First-principles data

GGA-PBEsol predicts that Ni (Fm-3m) (in tension along [110], other stresses relaxed) has a minimum eigenvalue of the acoustic tensor at 7.5% tensile strain of 8.9 GPa.
r²SCAN predicts that GaAs (F-43m, No. 216) ((111)[11-2] shear at a constant hydrostatic pressure of 4 GPa, other stress components relaxed, stress and strain relative to the hydrostatic state) has a minimum acoustic wave modulus ρv_min² (24.5% shear strain) of 7.5 GPa.
r²SCAN gives AlN (P63mc) (wurtzite structure, in uniaxial strain normal to (11-20), lateral lattice held) (remark: past the first instability in r2SCAN) a minimum eigenvalue of the acoustic tensor at 24% tensile strain of -7.6 GPa.
r²SCAN gives CoSi2 (Fm-3m, No. 225) (CaF2 prototype, tensile axis ∥ [100], constant hydrostatic P = 8 GPa, other σij relaxed, σ = ε = 0 under pressure alone) (remark: run without spin, though a magnetic state lies lower at the highest stress; past the first instability in r2SCAN) a minimum eigenvalue of the acoustic tensor at 15% tensile strain of -0.6 GPa, a minimum eigenvalue of the acoustic tensor at 17.5% tensile strain of -9.6 GPa, a minimum eigenvalue of the acoustic tensor at 20% tensile strain of -27.1 GPa, a minimum eigenvalue of the acoustic tensor at 32.5% tensile strain of 42.0 GPa and a minimum eigenvalue of the acoustic tensor at 50% tensile strain of 7.0 GPa.
r²SCAN predicts that RuAl (Pm-3m) (in shear on (110) along [001], other stresses relaxed) (remark: run without spin, though a magnetic state lies lower at the highest stress; past the first instability in r2SCAN) has a minimum acoustic wave modulus ρv_min² (21% shear strain) of 14.8 GPa.
r²SCAN gives NiAl (Pm-3m) (under a constant hydrostatic pressure of 4 GPa, in tension along [100], other stresses relaxed, stress and strain counted from the hydrostatic state) (remark: past the first instability in r2SCAN) a minimum eigenvalue of the acoustic tensor at 40% tensile strain of -7.0 GPa, a minimum eigenvalue of the acoustic tensor at 42.5% tensile strain of -12.2 GPa, a minimum eigenvalue of the acoustic tensor at 47.5% tensile strain of -26.9 GPa and a minimum eigenvalue of the acoustic tensor at 55% tensile strain of -49.8 GPa.
r²SCAN gives TiN (Fm-3m, No. 225) (under uniaxial strain perpendicular to (100), in-plane lattice parameters fixed) a minimum eigenvalue of the acoustic tensor at 6% tensile strain of 143.2 GPa.
r²SCAN predicts that MoSi2 (I4/mmm, No. 139) (C11b phase, pure shear stress on the (010) plane in the [100] direction) (remark: past the first instability in r2SCAN) has a minimum acoustic wave modulus ρv_min² (17.5% shear strain) of 86.8 GPa, a minimum acoustic wave modulus ρv_min² (21% shear strain) of -2166.2 GPa and a minimum acoustic wave modulus ρv_min² (24.5% shear strain) of 15.0 GPa.
r²SCAN predicts that Cu (Fm-3m, No. 225) (compression ∥ [111], all other σij = 0) has a stiffness of the softest long-wavelength acoustic mode at 8% compressive strain of 14.9 GPa and a stiffness of the softest long-wavelength acoustic mode at 12% compressive strain of 1.4 GPa.
r²SCAN gives WSi2 (I4/mmm, No. 139) (C11b-type, [101] tensile loading, transverse and shear stresses relaxed) a minimum eigenvalue of the acoustic tensor at 7.5% tensile strain of 129.4 GPa and a minimum eigenvalue of the acoustic tensor at 10% tensile strain of 94.4 GPa.
r²SCAN predicts that Ir (Fm-3m, No. 225) ((111)[-1-12] shear loading, all other σij = 0) has a minimum acoustic wave modulus ρv_min² (10.5% shear strain) of 144.0 GPa and a minimum acoustic wave modulus ρv_min² (14% shear strain) of 109.7 GPa.
r²SCAN gives SiO2 (P3121, No. 152) (α-quartz structure, uniaxial strain perpendicular to the (11-20) plane, in-plane lattice parameters fixed) a minimum eigenvalue of the acoustic tensor at 30% tensile strain of 32.6 GPa.
r²SCAN predicts that Ta (Im-3m, No. 229) ((123)[11-1] shear loading, all other σij = 0) has a minimum acoustic wave modulus ρv_min² (8.8% shear strain) of 27.1 GPa.
r²SCAN gives HfO2 (P21/c, No. 14) (baddeleyite, a < b < c, β = 100°, compressive load ∥ [100], other σij = 0) a stiffness of the softest long-wavelength acoustic mode at 10% compressive strain of 34.6 GPa.
GGA-PBEsol predicts that Co (P63/mmc) (under a constant hydrostatic pressure of 4 GPa, in tension along [2-1-10], other stresses relaxed, stress and strain counted from the hydrostatic state) has a minimum eigenvalue of the acoustic tensor at 7.5% tensile strain of 21.5 GPa.
r²SCAN predicts that LiTaO3 (R3c) (LiNbO3-type structure, in hydrostatic tension) has a minimum Christoffel stiffness over all directions and polarisations (4.5% mean linear strain) of 4.6 GPa.
r²SCAN predicts that TaN (P-6m2) (WC-type structure, in tension along [0001], other stresses relaxed) (remark: past the first instability in r2SCAN) has a minimum eigenvalue of the acoustic tensor at 17.5% tensile strain of 43.0 GPa and a minimum eigenvalue of the acoustic tensor at 27.5% tensile strain of -44.0 GPa.
r²SCAN predicts that Si3N4 (P63/m) (β-Si3N4-type structure, in compression along [10-10], other stresses relaxed) has a stiffness of the softest long-wavelength acoustic mode at 12% compressive strain of 33.8 GPa.
r²SCAN predicts that C (Fd-3m) (in hydrostatic tension) has a minimum Christoffel stiffness over all directions and polarisations (14% mean linear strain) of 126.9 GPa.
r²SCAN predicts that Ru (P63/mmc, No. 194) (compression ∥ [10-10], all other σij = 0) has a stiffness of the softest long-wavelength acoustic mode at 8% compressive strain of 146.7 GPa and a stiffness of the softest long-wavelength acoustic mode at 10% compressive strain of 97.2 GPa.
r2SCAN+rVV10 gives MoS2 (P63/mmc) (2H polytype, in tension along [2-1-10], other stresses relaxed) (remark: the structure may change to another form before the highest stress) a minimum eigenvalue of the acoustic tensor at 16.2% tensile strain of 6.4 GPa.
r²SCAN gives W (Im-3m, No. 229) (under [111] uniaxial tensile stress) a minimum eigenvalue of the acoustic tensor at 22.5% tensile strain of 37.4 GPa.
r²SCAN predicts that SiC (P63mc, No. 186) (4H, triaxial tension, σ1 = σ2 = σ3) has a minimum Christoffel stiffness over all directions and polarisations (12% mean linear strain) of 94.3 GPa.
r²SCAN gives ZnO (P63mc) (wurtzite structure, in shear on (11-20) along [0001], other stresses relaxed) (remark: past the first instability in r2SCAN) a minimum acoustic wave modulus ρv_min² (28% shear strain) of -1.7 GPa.